| formula | space group | case | functional | remark | calculated E_g [eV] |
|---|---|---|---|---|---|
| Sr6SiSn2 | P-62m | (10-10) surface, 22.4 Å film | hybrid DFT (HSE06) | - | 0.0 |
| Ca4Ru4B3C | I4mm | - | DFT (LDA) | - | 0.0 |
| MgHgTe2 | Pmn21 | - | DFT (LDA) | - | 0.5 |
| BaZnGe3 | I4mm | (100) surface, 4.7 Å film | BLYP | - | 0.0 |
| Cs2HfCl4Br2 | C2/m | (001) facet, 12.2 Å thick | hybrid DFT (HSE06) | - | 5.1 |
| Ag2Ga2SSe3 | C2 | - | HISS | - | 2.0 |
| VCr7C4O4 | Cm | - | DFT-PBEsol | doubtful | 0.0 |
| YCo2AlC | Cmcm | (100) facet, 7.6 Å thick | hybrid DFT (HSE06) | - | 0.0 |
| Cu2MnSiS4 | I-42m | - | hybrid DFT (HSE06) | - | 2.2 |
| TaCo2Ni | - | (0001) film, about 12 Å thick (on the ordered crystal's own axes), with Ir for the outermost Co | hybrid DFT (HSE06) | - | 0.0 |
| Ru2NiCu5 | P3m1 | (11-20) facet, 6.4 Å thick | DFT-PBEsol | - | 0.0 |
| Zr5Ru4Cu | P4/mmm | (101) facet, 12.6 Å thick | hybrid DFT (HSE06) | - | 0.0 |